Simulation summary

## KAgGe$_2$H$_6$ (Pm)
HSE results
bulk modulus K: 8 GPa

## Ti$_4$IrNi$_3$ (R$\bar{3}$m), (0001) plane strained biaxially by +1.6%
r2SCAN+rVV10 results
DOS near E$_F$ (about ±0.2 eV): 1.177 states/eV per atom
E$_{strain}$: 5.472 meV atom⁻¹
⟨σ$_∥$⟩ (tension positive): 4.055 GPa

## Ba$_2$AlBiO$_6$ (Fm$\bar{3}$m)
GGA-PBEsol results
volume: 13.3 Å³/atom

## Pb$_5$S$_2$SeTe$_2$ (I4mm), (110) plane strained biaxially by +0.8%
MACE-MPA-0 (machine-learned potential) results
volume: 32.2 Å³/atom

## Ta$_{11}$Mo (Immm)
SOGGA11 results
DOS near E$_F$ (about ±0.4 eV): 1.266 states/eV per atom

## N-Nb$_2$O$_5$, (001) plane strained biaxially by -2.4%
r2SCAN+D3(BJ)-ATM results
m$_e$*: 0.78 m0
experiment: unstrained Nb2O5 (phase not stated): electron mass = 3 m_e (density-of-states)

## Nb3VRh4 (I4/mmm)
PBEsol+DMFT results
maximum PM-phase persistent d-shell moment: 0.586 μB
instantaneous d-shell moment (maximum over sites): 1.990 μB
mass enhancement m*/m: 1.252

## Rb$_2$AgBr$_7$ (I4/mmm)
DD-RSH-CAM results
calculated band-gap energy: 1.46 eV

## CsY$_2$F$_7$ (Cmmm)
SevenNet-l3i5 (machine-learned potential) results
minimum optical phonon frequency ω$_{min}$ at the Γ point (imaginary modes negative): 49.74 cm⁻¹

## Sc2Se2S (R3m)
rev-vdW-DF2 results
single-crystal elastic constant C13: 13.15 GPa
single-crystal elastic constant C33: 45.30 GPa
single-crystal elastic constant C44: 10.34 GPa
Poisson's ratio (Hill): 0.256

## Sn$_4$S$_6$SeTe (R3m), shear strain of +5.4% between the [11$\bar{2}$0] and [0001] directions
GGA-PBEsol results
remark: doubtful: the gap is so narrow that the bands may be crossed or inverted
calculated minimum vertical band gap: 0.065 eV

## Ta$_2$V$_3$W (R$\bar{3}$m), (11$\bar{2}$0) plane strained biaxially by +1%
r²SCAN results
E$_{strain}$: 3.346 meV atom⁻¹
⟨σ$_∥$⟩ (tension positive): 3.366 GPa

## La$_2$CF$_2$ (R$\bar{3}$m)
SevenNet-l3i5+D3(BJ) (machine-learned potential) results
heat of formation: -2.30 eV atom⁻¹

## CoNi$_2$Ga (P4/mmm), (001) plane strained biaxially by -3%
PBEsol+DMFT results
maximum PM-phase persistent d-shell moment: 0.843 μB
instantaneous d-shell moment (maximum over sites): 1.560 μB
mass enhancement m*/m: 2.149

## PtSSe (P3m1), (0001) plane strained biaxially by -1.5%
r2SCAN+rVV10 results
lattice constant a: 3.585 Å
c-axis lattice parameter: 21.68 Å
density: 8.427 g/cm3
mean nearest-neighbour (NN) spacing: 2.437 Å
minimum distance from Pt to its nearest neighbors: 2.397 Å
first-shell Pt bond distance (max.): 2.492 Å

## GdPdGe (P$\bar{6}$2m)
HISS results
volume: 19.7 Å³/atom

## TaRuCo$_2$ (I4/mmm), +1.6% (001) biaxial strain, out-of-plane dimension fixed
GGA-PBEsol results
calculated band-gap energy: 0.00 eV

## Y$_2$SeO$_5$ (Aem2)
rVV10 results
m$_h$* (harmonic average over directions): 1.958 m0

## Sc$_2$Si$_4$O$_{11}$ (P$\bar{1}$), uniaxial strain ε = -0.8% along [100]
rev-vdW-DF2 results
E$_{strain}$: 0.427 meV atom⁻¹
longitudinal stress in uniaxial tension (+) or compression (−): -0.996 GPa

## Mn$_2$Fe$_5$In (I4/mmm), constrained to the Mn$_2$Fe$_5$Al lattice
PBEsol+DMFT results
maximum PM-phase persistent d-shell moment: 2.263 μB
instantaneous d-shell moment (maximum over sites): 2.556 μB

## B1 AmP
DFT-LDA results
remark: without LO-TO splitting
highest-frequency Γ mode without LO–TO splitting: 229 cm⁻¹

## Nb$_2$GaC (R$\bar{3}$m)
GGA-PBEsol results
heat of formation: -0.55 eV atom⁻¹

## C$_4$F$_6$ (R$\bar{3}$m), at 3 GPa
rVV10 results
remark: doubtful
m$_e$*: 3.64 m0

## SiGe (P3m1)
r²SCAN results
Hill-averaged shear modulus G$_H$: 63.36 GPa
VRH Young's modulus: 152.1 GPa
single-crystal elastic constant C11: 177.4 GPa
single-crystal elastic constant C12: 46.00 GPa
single-crystal elastic constant C13: 29.67 GPa